Simulation summary

- RuCl4* → RuCl3* + Cl* on Ru(0001) precovered with 4.9 C2H5/nm², periodic surface cell of 1.02 square nanometres: optB88-vdW//rev-vdW-DF2 (remark: the same calculation in rev-vdW-DF2 missed its lab check on clean surfaces' barriers; the layer rearranges into a higher form than its reference, and a lower one may exist; the layer has a lower arrangement that the search missed; the barrier may be too high, as the path starts above the reactants' lowest state; the search may have missed a lower arrangement of the layer) transition-state energy relative to the adsorbed reactant 0.93 eV
- reaction Co(acac)2* → Co(acac)* + acac* on Al/Co-terminated CoAl(110), acac: acetylacetonate: RPBE//rev-vdW-DF2 (remark: the program warned about an electronic state; the reactant is unbound in this method, so this means little) transition-state energy relative to the adsorbed reactant 0.81 eV
- dissociation step Al(N(CH3)2)F2_ads → Al(N(CH3)2)F_ads + F_ads at the Al-terminated (10-11) facet of Ni2Al3: rev-vdW-DF2 (remark: this method missed its lab check) transition-state energy relative to the adsorbed reactant 0.56 eV, saddle-point energy with respect to the gaseous reactant -2.34 eV
- H2* → 2 H* on the (112) facet of tetragonal WSi2, Si-terminated and precovered with 9.6 N per nm², cell cross-section 1.24 nm^2: optB88-vdW//rev-vdW-DF2 (remark: the same calculation in rev-vdW-DF2 missed its lab check on clean surfaces' barriers; the surface itself rearranges; the layer rearranges into a lower form than its reference; the layer has a lower arrangement that the search missed; counts from the reactant's rearranged layer; the top may be too high, as its layer is in a higher form than the reactant's; may include a further rebuilding of the surface) transition-state energy relative to the adsorbed reactant 1.44 eV
- dissociation of adsorbed TaF5 into TaF4* and F* on Al-terminated Al3Ta(110) bearing 3.6 CH3CH(CH2)CH3 per nm², cell cross-section 1.4 nm^2: rev-vdW-DF2 (remark: this method missed its lab check on clean surfaces' barriers; the layer rearranges into a higher form than its reference, and a lower one may exist; an adsorbed state may be short-lived) transition-state energy relative to the adsorbed reactant 0.09 eV
- reaction AlH3(N(CH3)3)* → AlH3* + N(CH3)3* on Al-terminated Al3Ti(110) precovered with 6.4 I per nm², cell cross-section 1.4 nm^2: RPBE//rev-vdW-DF2 (remark: an adsorbed state may be short-lived; the layer has a lower arrangement that the search missed; only an estimate, as no saddle converged; the reactant is unbound in this method, so this means little) transition-state energy relative to the adsorbed reactant 0.44 eV
- reaction Si2Cl6* → 2 SiCl3* on Ni/Si-terminated NiSi(111) precovered with 1.9 Me-amd per nm², 1.54 nm² cell, Me-amd: N,N'-dimethylacetamidinate: RPBE//rev-vdW-DF2 (remark: the search may have missed a lower arrangement of the layer; only an estimate, as no saddle converged; the reactant is unbound in this method, so this means little) transition-state energy relative to the adsorbed reactant 1.24 eV
- the reaction SiH2I2* → SiH2I* + I* on Si-terminated IrSi(011) (axes b < a < c) precovered with 5.1 F per nm², 1.57 nm² cell: optB88-vdW//rev-vdW-DF2 (remark: the same calculation in rev-vdW-DF2 missed its lab check on clean surfaces' barriers; it may split as it lands) transition-state energy relative to the adsorbed reactant 0.64 eV
- the reaction SiH3CH3* → CH3* + SiH3* on Co/Si-terminated CoSi2(110): rev-vdW-DF2 (remark: this method missed its lab check; it probably has a faster way to split; only an estimate, as no saddle converged) transition-state energy relative to the adsorbed reactant 0.63 eV, saddle-point energy with respect to the gaseous reactant 0.33 eV
- splitting of CHCHCCHCHCHCC* into co-products CHCCHCHCHCC* and CH* on the (100) face of rhodium: rev-vdW-DF2 (remark: this method missed its lab check) transition-state energy relative to the adsorbed reactant 1.17 eV
- elementary step AlH2* → AlH* + H* on D0₂₃-type ZrAl3(110) with Al termination: r2SCAN+rVV10//rev-vdW-DF2 (remark: the same calculation in rev-vdW-DF2 missed its lab check) transition-state energy relative to the adsorbed reactant 0.31 eV
- cyclo[CH2CHCHCHCHCH] ligand loss from Ru(cyclo[CH2CHCHCHCHCH])(C6H6)* to give Ru(C6H6)* and cyclo[CH2CHCHCHCHCH]* on Al/Ru-terminated RuAl(110): rev-vdW-DF2 (remark: this method missed its lab check; an adsorbate's ring lies on the surface, and has nearly left its metal) transition-state energy relative to the adsorbed reactant 0.47 eV